First-principles data

Compound & Space group & Case & Theory & Remark & Result \\
\hline
Fe$_3$PbTe$_2$ & #194 & - & rVV10+SOC & - & theoretical bandgap 0.00 eV \\
CoAgPtNiAl4 & Pmmm & - & PBEsol & - & magnetic moment 0.05 μB/atom \\
C12H12F12 & P-1 & - & HSE06 & - & average electron effective mass 2.09 m_e \\
LaCoC2 & P41 & on the lattice of LaRuC2 & HSE06 & - & theoretical minimum direct energy gap 0.635 eV \\
FeRuPt$_4$Ni$_4$ & #99 & - & PET-OMat-S (machine-learned potential) & - & heat of formation -0.05 eV/atom \\
SbGaBr$_6$ & #148 & - & r²SCAN & - & theoretical minimum direct energy gap 1.878 eV \\
VSn$_3$S$_7$Te & #156 & - & r2SCAN+rVV10 & - & V/N 22.9 Å³/atom \\
ordered In$_{0.4}$Ga$_{0.6}$P & #8 & [010] axis strained uniaxially by +2.4% & PBEsol & - & average electron effective mass 0.08 m_e \\
HfZr$_2$Ga$_4$ & #71 & - & PBEsol & - & ρ 8.406 g/cm3; average nearest-neighbor distance 2.567 Å; unit cell dimension a 3.749 Å; b 3.885 Å; c 17.35 Å; Zr-site bond length averaged over the 7 nearest neighbours 2.801 Å \\
K2BaPtO4 & I-4m2 & - & OFR2 & doubtful: a missing or small moment may come from starting with too little spin, or none & heat of formation -1.52 eV/atom \\
ZrPtS$_4$ & #10 & (100) plane strained biaxially by +2% & MACE-MPA-0+D3(BJ) (machine-learned potential) & - & V/N 20.7 Å³/atom \\
Pb$_3$SnCd$_2$Te$_6$ & #156 & - & r²SCAN & - & V/N 32.1 Å³/atom \\
Ga3AlN4 & P3m1 & -0.8% uniaxial strain along [0001] & GFN1-xTB (tight binding) & - & V/N 12.8 Å³/atom \\
C$_{26}$H$_{10}$F$_2$N$_4$S$_2$ & #2 & at 2 GPa & rVV10 & - & theoretical bandgap 0.38 eV \\
Pb$_2$Bi$_2$Te$_5$ & #164 & - & r2SCAN+rVV10 & - & DOS within ~0.4 eV of E$_F$ 0.366 states/eV per atom \\
CdZrSi$_2$O$_7$ & #5 & - & PBEsol & - & V/N 12.3 Å³/atom \\
Mo$_5$Ni$_4$ & #139 & [110] axis strained uniaxially by -2% & PET-OMat-S (machine-learned potential) & - & E$_{strain}$ 2.712 meV atom⁻¹; longitudinal stress in uniaxial tension (+) or compression (−) -2.869 GPa \\
Cs3SF & Pm-3m & - & r²SCAN & - & heat of formation -1.82 eV/atom \\
Fe$_5$Si & #164 & (0001) plane strained biaxially by -1% & r2SCAN+rVV10 & doubtful & E$_{strain}$ 3.022 meV atom⁻¹; mean in-plane stress σ$_∥$ (positive = tensile) -4.327 GPa \\
MgPt$_2$Al & #123 & - & LAK & - & V/N 15.2 Å³/atom \\
Hf$_5$Al$_2$N$_3$ & #166 & [11$\bar{2}$0] axis strained uniaxially by -1% & PET-MAD-S 1.6 (machine-learned potential) & - & V/N 14.7 Å³/atom \\
cubic perovskite TlMnF$_3$ & - & [001] axis strained uniaxially by +2% & WC & - & magnetic moment 0.00 μB/atom \\
Sr$_2$La$_2$ZnW$_2$O$_{12}$ & #148 & - & CHGNet 0.3.0 (machine-learned potential) & - & G$_{VRH}$ 36.82 GPa; Young's modulus (Voigt–Reuss–Hill average) 96.68 GPa; elastic constant C$_{11}$ 156.2 GPa; elastic constant C$_{12}$ 81.26 GPa; elastic constant C$_{13}$ 50.95 GPa; elastic constant C$_{33}$ 115.0 GPa \\
NbMoCo$_{10}$ & #149 & at 1.5 GPa & PET-OMat-S (machine-learned potential) & - & V/N 11.5 Å³/atom \\
AgMg$_5$ & #140 & - & PET-MAD-S 1.6 (machine-learned potential) & - & minimum optical phonon frequency ω$_{min}$ at the Γ point (imaginary modes negative) 75.12 1/cm \\
Co2Ni3Si10 & Immm & +2.4% biaxial strain in the (001) plane, other dimensions held & revTPSS & - & theoretical bandgap 0.00 eV \\
C$_6$Cl$_8$O$_4$ & #2 & - & r2SCAN+rVV10 & doubtful & hole conductivity effective mass (directional harmonic mean) 5.495 m_e \\
FePt$_3$Ni$_{12}$ & #123 & - & EAM (force field) & - & elastic constant C$_{44}$ 109.7 GPa; polycrystalline Poisson's ratio ν (Hill average) 0.341; polycrystalline longitudinal sound velocity 4.859 km s⁻¹; S-wave velocity of the polycrystalline material 2.389 km s⁻¹; Debye temperature from elastic constants 355.7 K \\
Ba2MgMoO6 & Fm-3m & - & r²SCAN & - & 50th-percentile optical transition energy 8.047 eV \\
TaNb & P4/nmm & - & HSE06 & - & theoretical bandgap 0.00 eV \\
Mg$_2$PbH$_6$ & #162 & - & HSE06 & - & bulk modulus B$_0$ 42 GPa \\
Ni2Te3 & R-3 & - & MACE-MPA-0 (machine-learned potential) & - & bulk modulus B$_0$ 62 GPa \\